Simulation summary

- Li5AlO4 (space group Pbca): r2SCAN meta-GGA ion-clamped dielectric constant (r²SCAN) 2.68
- (116) ScCo2B2 surface (space group I4/mmm), no spin: r2SCAN meta-GGA WF 4.0 eV
- Cs2NiAlMo4O16 (space group P-1): r2SCAN+U calculated energy gap 1.2 eV
- (101) SrLaZnNbO6 surface (space group P21): r2SCAN meta-GGA specific surface energy 1.2 J/m2
- (0001) Hf2W3Re surface (space group R-3m): r2SCAN meta-GGA specific surface energy 3.5 J/m2
- RbBiO3 (space group Pnma): a learned potential, on slabs that it relaxed and DFT didn't area-weighted surface energy of the Wulff shape (MLIP-relaxed slabs, no DFT relaxation) 0.49 J/m2, area fraction of the dominant facet family in the Wulff shape (MLIP-relaxed slabs, no DFT relaxation) 47 %, flatness of the equilibrium crystal shape from slabs relaxed with a machine-learning potential rather than DFT 1.28, Wulff shape elongation (MLIP-relaxed slabs, no DFT relaxation) 1.09, ECS sphericity from MLFF-relaxed slabs without DFT relaxation 0.90
- Ti4VC4N (space group I4/m): r2SCAN meta-GGA volume 10 Å^3/atom
- Cs2SrI4 (space group Pbca): r2SCAN meta-GGA volume 57 Å^3/atom
- LiRh3O6 (space group C2/m): SCAN (remark: the magnetic order is undecided) net magnetic moment μ 0.0 μB/atom
- Li3LaAs2 (space group P-3m1): r2SCAN meta-GGA bulk modulus B 54 GPa
- gamma''-NbNi3 (space group I4/mmm), (112) surface, no spin: r2SCAN meta-GGA WF 4.8 eV
- BaAgInSe3 (space group Cmcm): DD-r2SCANH with spin-orbit coupling calculated energy gap 0.8 eV